Calculated properties

formula & case & method & remark & C_Q(⁷¹Ga) [MHz] & electric-field-gradient (EFG) asymmetry η \\
\hline
amorphous InGaZnO4 & Ga atom (bonded to 4 O; 3.54 Å from the defect) at an O vacancy holding one H (charge +1; as H on metal; the missing O was bonded to 3 In and 1 Zn; nearest metals Zn at 1.9 Å, In at 2.0 Å, In at 2.4 Å, In at 2.4 Å and Ga at 3.5 Å) & r²SCAN & such values missed their lab check; a learned potential made the glass & -13.4 & 0.58 \\